Calculated properties

GGA-PBEsol run on Ba2Ta2O7 (C2/m, No. 12), neutral Ta vacancy, periodic cell with 33 atoms (remark: doubtful) finished: calculated widest band gap in the vicinity of the Fermi level = 2.098 eV
HSE run on R-Nb2O5, P substitutional on O (next to 3 Nb), 1/30 substitution finished: calculated widest band gap in the vicinity of the Fermi level = 2.192 eV, calculated highest occupied to lowest unoccupied eigenvalue gap = 2.192 eV, net μ_spin per cell = 1 μ_B, largest local magnetic moment (spin contribution) = 0.519 μ_B [experimental value: undoped Nb2O5 (phase not stated): band gap 3.4 eV (approximate)]
DD-r2SCANH run on Cd3ZnS4 (Pm), neutral S interstitial, 32-atom cell finished: calculated widest band gap in the vicinity of the Fermi level = 2.200 eV, calculated highest occupied to lowest unoccupied eigenvalue gap = 2.200 eV
M08-SO run on Cd7S2Te5 (R3m) finished: calculated widest band gap in the vicinity of the Fermi level = 2.443 eV, calculated highest occupied to lowest unoccupied eigenvalue gap = 2.443 eV
PBE0 run on KBaVF6 (P3m1, No. 156), neutral F vacancy (site 2 of 2), periodic cell with 27 atoms (remark: doubtful) finished: calculated widest band gap in the vicinity of the Fermi level = 3.138 eV
TASK run on Sb6Se2Te7 (Cm), neutral Te-on-Se antisite (6-fold site), 45-atom cell finished: calculated widest band gap in the vicinity of the Fermi level = 0.549 eV, calculated highest occupied to lowest unoccupied eigenvalue gap = 0.549 eV
HSE run on Ag2ZnGeTe4 (I-4, No. 82), As substitutional on Te, 1/16 substitution finished: calculated widest band gap in the vicinity of the Fermi level = 0.737 eV, calculated highest occupied to lowest unoccupied eigenvalue gap = 0.000 eV
HSE run on MgMnO2 (C2/m, No. 12) finished: calculated widest band gap in the vicinity of the Fermi level = 3.539 eV, calculated highest occupied to lowest unoccupied eigenvalue gap = 3.539 eV, largest local magnetic moment (spin contribution) = 4.420 μ_B